First-principles data

Formula & Space group & Case & Theory & Remark & Result \\
\hline
the aqueous conversion of [Ce(O2)(H2O)6]²⁺ (distorted dodecahedral, singlet, ligand bound by 2 O) to [Ce(O2)(H2O)7]²⁺ (tricapped trigonal prismatic, singlet, ligand bound by 2 O) & - & balanced by liquid water; ligand, in any protonation state: peroxide & r²SCAN-D4/SMD//B3LYP-D4 with no outer waters & not checked against measurements; a structure keeps a stray imaginary mode & standard ΔG at 25 °C 1.6 kJ mol⁻¹ \\
gas-phase dissociative ionization e⁻ + RhCp(NCMe) → Rh(NCMe) + Cp⁺ + 2 e⁻ & - & NCMe: acetonitrile & PBE0-D3(BJ)//ωB97X-D3(BJ) & not checked against measurements & thermochemical threshold E_th(0 K) 11.28 eV \\
purple plague & Fm-3m, cubic & V_AuV_Al & r²SCAN + transition-state theory with r²SCAN vibrations & this method missed its lab check on diffusion in compounds; a lower path may exist & log₁₀ of the defect's own diffusivity (cm²/s, not multiplied by defect concentration) at 300 °C -12.1 \\
single Ru adatom on a coherently strained Co bilayer on a substrate of Cu(111) & - & - & transition-state theory on RPBE with PBEsol's prefactor & not checked against measurements; the added element's arrangement is assumed; only a scale, as the barrier is under 3 kT & hopping rate per path in the easiest direction at 25 °C 1.4e+11 s⁻¹; hopping rate per path in the easiest direction at 100 °C 2.4e+11 s⁻¹; hopping rate per path in the easiest direction at 250 °C 4.6e+11 s⁻¹; hopping rate per path in the easiest direction at 400 °C 6.5e+11 s⁻¹ \\
germanium & Fd-3m, cubic & constant hydrostatic P = 8 GPa, tension ∥ [111], other σ_ij relaxed, σ and ε referenced to the state under P alone & r²SCAN & - & [1-10] lateral strain at a longitudinal tensile strain of 1% -0.2 %; [1-10] lateral strain at a longitudinal tensile strain of 2.5% -0.5 %; [1-10] lateral strain at a longitudinal tensile strain of 5% -0.9 %; [1-10] lateral strain at a longitudinal tensile strain of 7.5% -1.3 %; [1-10] lateral strain at a longitudinal tensile strain of 10% -1.6 %; [1-10] lateral strain at a longitudinal tensile strain of 12.5% -1.9 % \\
gas-phase reaction [AlCl2(OH)]2 → 2 AlCl2(OH) & - & - & a collision-limit estimate on ωB97M(2)//PBE0-D3(BJ) & not checked against measurements & maximum possible log10 k∞ at 200 °C, k∞ in s⁻¹ -8.5; maximum possible log10 k∞ at 300 °C, k∞ in s⁻¹ -3.5; maximum possible log10 k∞ at 400 °C, k∞ in s⁻¹ 0.0 \\
gas-phase dissociation GeCl3(OtBu)⁻ → GeCl3 + OtBu⁻ & - & - & ωB97M-V//ωB97X-D3(BJ) & not checked against measurements & dissociation energy D_0 3.48 eV \\
an O vacancy in amorphous In-Ga-Zn oxide (In:Ga:Zn = 3:2:1) & - & 174-atom sample no. 8 & r²SCAN & a learned potential made the glass; not checked against measurements & mean ΔE over all O sites (local relaxation only, reference: most stable form found), charge +2 1.34 eV; energy standard deviation over every O site, q = +2, local relaxation only 0.65 eV \\
C dangling bond (backed by three Si) with added SH near the interface of SiO2 on the polar faces of 4H-SiC & - & at a depth of 0.9 Å in 4H-SiC, measured from interface 2 between its C face (000-1) and SiO2 & r²SCAN & one site in one model; this method missed its lab check & S-H bond distance, charge state 0 1.342 Å; ν̃_harm(S-H), charge state 0 2539 cm-1; anharmonic ν(S-H), q = 0 2357 cm-1; harmonic S-D stretch wavenumber at charge state 0 1823 cm-1; S-D stretch frequency including anharmonicity, defect charge 0 1731 cm-1 \\
W(110) with adsorbed CH3NCH2 & - & - & rev-vdW-DF2 & this method missed its lab check on binding energies & free energy of adsorption with harmonic vibrational contributions at 200 °C and 10 Pa -1.50 eV; free energy of adsorption with harmonic vibrational contributions at 300 °C and 10 Pa -1.23 eV; free energy of adsorption with harmonic vibrational contributions at 400 °C and 10 Pa -0.96 eV \\
α-quartz silica & - & V_Si–H_i, charge -2, spin 1/2, about C1 symmetry, nucleus: Si with 4 O at 1.58 to 1.64 Å, 3.71 Å from the atom with the most spin & HSE06 & the isotropic part lacks core polarization & ²⁹Si Fermi contact term -13.6 MHz; ²⁹Si dipolar hyperfine coupling T (A∥ = a_iso + 2T) -1.60 MHz \\
amorphous Al2O3 surface at a coverage of 7.2 F atoms per nm² & - & surface Al atom (bonded to F and 3 O; 1.6 Å below the adsorbate-free surface's top heavy atom) beside intact adsorbed AlMe2Cl, surface coverage 0.90 nm⁻² & r²SCAN on r²SCAN+rVV10 geometries & one small patch, and a learned potential made the glass; the surface is metastable, as it has a lower form; a bond of the surface opens & net Bader charge of the aluminum atom in the ground state 2.49 e; Bader charge on Al in the core-hole state, including the charge of the hole 2.96 e \\
gas-phase reaction Ba(Me-amd)2 → Ba(Me-amd) + Me-amd & - & Me-amd: N,N'-dimethylacetamidinato & ωB97M-V//PBE0-D3(BJ) & not checked against measurements & bond dissociation enthalpy (BDE) at 298 K 381.7 kJ mol⁻¹; reaction Gibbs free energy at 298 K and 1 bar 328 kJ mol⁻¹; reaction Gibbs free energy at 500 K and 1 bar 289 kJ mol⁻¹; reaction Gibbs free energy at 700 K and 1 bar 250 kJ mol⁻¹ \\
non-crystalline InGaZnO4 formed by cooling at 3 kelvin per picosecond & - & O atom (bonded to 2 In and 1 Zn at 1.95 to 2.09 Å), quenched, defect-free, sample ID 2 & HSE06 on r²SCAN geometries & such values missed their lab check; a learned potential made the glass & ¹⁷O QCC (C_Q) 4.99 MHz \\
clean (111) surface of rhodium & - & surface Rh atom (bonded to 9 Rh, and to 2 C of the adsorbate; 0.2 Å above the adsorbate-free surface's top heavy atom) beside intact adsorbed acetylacetone (enol), surface coverage 1.01 nm⁻² & r²SCAN on r²SCAN+rVV10 geometries & - & net Bader charge of the rhodium atom in the ground state 0.05 e; Bader charge on Rh in the core-hole state, including the charge of the hole -0.07 e \\
ferroelectric lithium niobate & R3c, rhombohedral & Ce_Li defect, optimal growth conditions for doping, Ce at -4.56 eV and Li at -1.75 eV on a chemical-potential scale where the pure elements are 0 & r²SCAN with HSE06 band edges & not checked against measurements & formation energy (charge +3, Fermi level at VBM) -9.55 eV; formation energy (charge +2, Fermi level at VBM) -6.38 eV; formation energy (charge +1, Fermi level at VBM) -1.99 eV; formation energy (charge 0, Fermi level at VBM) 2.91 eV; formation energy (charge -2, Fermi level at VBM) 12.47 eV; energy of defect formation with the Fermi level at the gap centre -2.01 eV \\